Computed values

Compound  Space group  Case  Functional  Result
AlInV2O8  C2/m  -  DFT (r2SCAN)  highest zone-centre vibration of the computed cell 984.1 cm⁻¹; energy of mixing from InVO4 and AlVO4 in the Cmcm structure -4.434 meV/atom
monoclinic Zr₂N₂Se  C2/m  -  PET-OMat-S (machine-learned potential)  highest zone-centre vibration of the computed cell 639.2 cm⁻¹
triclinic Mg₃Zn₃S₂Se₂Te₂  P1  -  DFT (PBEsol)  highest zone-centre vibration of the computed cell 349.4 cm⁻¹; energy of mixing from Zn3SSeTe and Mg3SSeTe in the Cm structure 21.44 meV/atom; hole mass (harmonic mean over directions) 0.592 m_e
monoclinic Cd₂Hg₂SeSTe₂  Pm  -  DFT (r2SCAN)  highest zone-centre vibration of the computed cell 247.0 cm⁻¹; energy of mixing from CdHgSeTe and CdHgSTe in the Pm structure 4.807 meV/atom
A-type lutetia  -  -  DFT (PBEsol)  highest zone-centre vibration of the computed cell 614.7 cm⁻¹
hexagonal rubidium bromide  P6₃/mmc  -  DFT (PBEsol)  highest zone-centre vibration of the computed cell 97.19 cm⁻¹
tetragonal NbVF₆  I4/mmm  +0.5% uniaxial strain along [110]  DFT (r2SCAN)  highest zone-centre vibration of the computed cell 598.2 cm⁻¹; largest spin moment on one atom 2.253 μB; energy relative to the unstrained cell 0.306 meV/atom; uniaxial stress, positive in tension 1.200 GPa
Y2Ag3AuIn2  P-4m2  -  PET-MAD-S 1.6 (machine-learned potential)  highest zone-centre vibration of the computed cell 167.1 cm⁻¹; energy of mixing from YAg2In and YAu2In in the Fm-3m structure -6.206 meV/atom
chalcopyrite copper gallium telluride  -  -  r²SCAN+D3(BJ)  highest zone-centre vibration of the computed cell 210.9 cm⁻¹
YScS4  P-1  -  DFT (r2SCAN)  highest zone-centre vibration of the computed cell 523.6 cm⁻¹; energy of mixing from YS2 and ScS2 in the C2/m structure 14.17 meV/atom
rhombohedral BaSrPI  R3m  -  DFT (PBEsol)  highest zone-centre vibration of the computed cell 224.1 cm⁻¹
Si2GeS6  Fdd2  -  DFT (PBEsol)  highest zone-centre vibration of the computed cell 593.0 cm⁻¹; energy of mixing from GeS2 and SiS2 in the Fdd2 structure -5.225 meV/atom
MgHgSeTe  Cm  on the lattice of MnHgSeTe  DFT (PBEsol)  highest zone-centre vibration of the computed cell 301.2 cm⁻¹
triclinic TaV₃O₁₀  P1  -  DFT (r2SCAN)  highest zone-centre vibration of the computed cell 989.5 cm⁻¹; energy of mixing from Ta2O5 and V2O5 in the C2/c structure 6.796 meV/atom
monoclinic Li₂AgAuS₂  C2/m  -  DFT (PBEsol)  highest zone-centre vibration of the computed cell 409.4 cm⁻¹; energy of mixing from LiAgS and LiAuS in the Cmme structure -9.436 meV/atom
In2AsP  Cm  -  GFN1-xTB (tight binding)  highest zone-centre vibration of the computed cell 331.5 cm⁻¹; energy of mixing from InP and InAs in the P63mc structure -23.73 meV/atom